Simulation summary

β-Si3N4 in P63/m, Al on Si's site next to a vacancy of N, charge +1, spin 1/2, on the N site with 3 Si at a mean 1.73 Å, about Cs symmetry, nucleus: N with 3 Si at 1.69 to 1.77 Å, 1.69 Å from the atom with the most spin; HSE06 (remark: this charge is never the stable one); ¹⁴N A-tensor eigenvalue of smallest magnitude 11.8 MHz; ¹⁴N HFC principal value Aii (second largest in magnitude) 12.0 MHz; largest-magnitude principal value of the ¹⁴N hyperfine tensor 18.9 MHz; part of the ¹⁴N hyperfine constant a_iso due to core-electron spin polarization -2.06 MHz
amorphous InGaZnO4, O atom (bonded to 2 In and 2 Zn; 3.42 Å from the defect) at interstitial H (charge -1; as a hydroxyl; nearest metals Ga at 2.3 Å, Ga at 2.4 Å, Zn at 2.4 Å, In at 2.6 Å and Zn at 2.7 Å); r2SCAN (remark: not checked against measurements; a learned potential made the glass; it may ionize in a larger cell; metals trap two of the electrons, and in HSE06 such forms are almost never as stable as charge +1; includes a lasting rearrangement of the glass; without the cell's charged background, about 0.2 eV higher per unit of positive charge; with the core hole its sign may differ); initial-state oxygen 1s core-electron binding energy minus its mean value in the film without defects -0.20 eV; initial-state chemical shift of the O 1s XPS binding energy from the same atom's defect-free value 0.10 eV
SiO2 on the polar faces of 4H-SiC (model 3), C atom (bonded to 1 F at 1.43 Å and 3 Si at 1.89 Å; bonded to the added F; 0.8 Å into the 4H-SiC from the interface at the C face (000-1) of 4H-SiC) at a C dangling bond (backed by three Si) with added F (charge 0; at the interface at the C face (000-1) of 4H-SiC) in a stack; PBEsol ΔSCF on HSE06 geometries (remark: atoms' shifts narrowly missed their lab check; one small model of the interface); C 1s binding energy shift with respect to the same atom without the defect 1.74 eV; C 1s chemical shift due to initial-state effects, relative to the same atom in the defect-free system 1.78 eV; final-state (screening) contribution to the C 1s binding energy shift relative to the same atom in the defect-free structure -0.04 eV
[B(HPO₄)(OH)₂]⁻(aq), trigonal planar, singlet, ligand bound by 1 phosphoryl O, protonated at phosphoryl O; ligand, in any protonation state: phosphate; B3LYP-D4/C-PCM with no outer waters; highest ν_harm 3809 1/cm
amorphous Ga₂O₃, Ga atom (bonded to 4 O; 3.96 Å from the defect) at an O vacancy holding one H (charge -1; as H on metal; the missing O was bonded to 4 Ga; nearest metals Ga at 1.2 Å, Ga at 1.5 Å, Ga at 3.2 Å, Ga at 3.4 Å and Ga at 3.4 Å); r2SCAN (remark: such values missed their lab check; a learned potential made the glass; metals trap two of the electrons, and in HSE06 such forms are almost never as stable as charge +1); C_Q(⁷¹Ga) 13.5 MHz; quadrupole asymmetry parameter η 0.10
gaseous Ga(C5Me5)Me, name: methyl(pentamethylcyclopentadienyl)gallium; binary-encounter-Bethe (BEB) theory on Hartree-Fock orbitals with an ωB97M-V threshold (remark: not checked against measurements); total electron ionization cross section at 8 eV 0.518 Å²; total electron ionization cross section at 10 eV 1.76 Å²; total electron ionization cross section at 12 eV 3.04 Å²; total electron ionization cross section at 15 eV 5.37 Å²; total electron ionization cross section at 20 eV 11.8 Å²; total electron ionization cross section at 30 eV 21.1 Å²
pristine TiN(100), reaction [C4H10O3P]* + Ru(PhEt)(Et-chd) → [C4H10O3P]Ru(PhEt)* + Et-chd (Ru(PhEt)(Et-chd) = (1-ethyl-1,4-cyclohexadiene)(ethylbenzene)ruthenium) at a full inhibitor layer of butylphosphonic acid (bound by BuPO3H2 → PC4H10O3* + ½ H2; 5.6 per nm²), less one molecule per cell,, surface cell area 1.78 nm², p = 10 Pa; transition-state theory on rev-vdW-DF2//r2SCAN+rVV10 (remark: not checked against measurements; from a constrained structure, not a true saddle; its electronic state is in doubt; with estimated vibrations); Arrhenius activation energy for reaction from the adsorbed state (250 °C) 6.03 eV; log10 of the forward rate constant from the adsorbed state (s⁻¹) at 250 °C -44.2
the gas-phase dissociation SiMe2(NMe2)2 → SiMe(NMe2)2 + CH3; B2GP-PLYP-D3(BJ)//ωB97X-D3(BJ) (remark: not checked against measurements); bond dissociation energy at 0 K 3.83 eV
loss of one H atom from adsorbed Si₂H₆ to the Rh(111) surface, leaving SiH₃SiH₂* and H*, at a chlorine precoverage of 6.0 atoms per nm², slab area 1.01 × 10⁻¹⁴ cm² per cell; rev-vdW-DF2 (remark: this method missed its lab check on clean surfaces' barriers; a bond is so stretched that an adsorbate may be little more than its pieces; an adsorbed state may be short-lived; the saddle has no imaginary mode on a rigid slab; the saddle is mainly another motion than the bond's breaking); Ea,rev (from separately adsorbed products) 3.05 eV
dissociation of gaseous CF₃CH₂CH₃ into CF₃CH₂ and CH₃, parent molecule: 1,1,1-trifluoropropane; CCSD(T)//ωB97X-D3(BJ) (remark: not checked against measurements); bond dissociation energy at 0 K 3.97 eV
lanthanum-doped Al₀.₆₇Sc₀.₃₃N, hexagonal BN-like polymorph with planarity enforced, 16.7% cation-site doping, epitaxially strained to the (0001) plane of the wurtzite phase at +1% biaxial strain, single Al₂₄Sc₁₆La₈N₄₈ SQS; r2SCAN+rVV10; mean qB(Al) 2.48 e; mean qB(Sc) 1.87 e; mean qB(La) 1.77 e; mean qB(N) -2.16 e
a-SiO₂ with a surface OH coverage of 4.1 per nm², bis(ethylcyclopentadienyl)ruthenium adsorbed on a full inhibitor layer of methanesulfonic acid (bound by MeSO3H + OH* → CH3SO3* + H2O; 3.4 per nm²), less one molecule per cell,, 1.45 nm² of surface per supercell; ωB97M-V//r2SCAN+rVV10 (remark: not checked against measurements; one patch of a glass that a learned potential made; the slab has a lower form); E_ads of the molecule (negative = bound) -0.97 eV